DFT results

AM05 run on GaBAsSb (space group P3m1) finished: near-Fermi-level density of states (DOS, window half-width ≈ 0.2 eV) = 0.416 states/eV per atom, average Fermi velocity = 8.184 10⁵ m/s